Q: What does DFT (PBEsol) give for monoclinic Sc3Te4 (space group C2/m)?
A: The volume is 27.5 Å³/atom.

Task: estimate the DFT (LDA) result for a sheet of Hg4TeSO8 (space group P2) (1 layer).
Answer: ionization energy 7.10 eV

Q: What does hybrid DFT (HSE06) give for a thin (100)-oriented layer of GaPd2Sr2 (approximately 10 Å thick, indexed in the ordered unit cell, with Eu on the outermost Sr sites)?
A: The computed band gap is 0.00 eV.

Task: estimate the hybrid DFT (HSE06) result for the (110) surface of ZrSnTe4 (space group Imma) (11.2 Å film).
Answer: computed smallest direct gap 0.520 eV

Task: estimate the DFT (r2SCAN) result for Si substituting for Ge (Si_Ge) (next to 4 Ir and 5 Ni) in orthorhombic Ni3IrGe2 (space group Pmc2_1) (on 1 of 8 sublattice sites).
Answer: lattice constant a 3.756 Å, lattice constant b 7.177 Å, lattice constant c 5.468 Å, mean distance from the doped site to its 9 nearest neighbours 2.413 Å and change in volume per atom -0.824 %

Task: estimate the BEEF-vdW result for monoclinic GaCuSTe (space group Cc) (remark: doubtful: it includes the strain energy of another functional's geometry).
Answer: formation energy -0.41 eV/atom

Task: estimate the PBEsol+DMFT result for Ti substituting for Zn in ZnMoO4 (space group P2/c) (1 in 4).
Answer: largest lasting moment of a d shell in the paramagnet 0.820 μB and largest instantaneous moment of a d shell 1.649 μB

Q: What does DFT (PBEsol) give for a neutral In vacancy (site 2 of 2) in Sc3In3Ga2N8 (space group C2/m) (48-atom cell, from the pure elements) (remark: doubtful)?
A: The formation energy is 4.06 eV.

Q: What does DFT (PBEsol) give for Ge substituting for Al (site 2 of 5) in La2AgAl7 (space group P-4m2) (1 in 28)?
A: The substitution energy is 0.18 eV.

Q: What does hybrid DFT (HSE06) give for orthorhombic Au2K2Cs (space group Cmc2_1)?
A: The computed band gap is 0.00 eV.

Task: estimate the hybrid DFT (HSE06) result for a (001)-oriented surface of monoclinic ordered Sc0.4In0.2Ga0.4N (space group C2/m) (9.9 Å thick layer).
Answer: computed smallest direct gap 1.600 eV

Q: What does HSEsol give for tetragonal Mn2CaBaO5 (space group P4/mmm) (remark: not the ground state)?
A: The largest spin moment on one atom is 3.452 μB.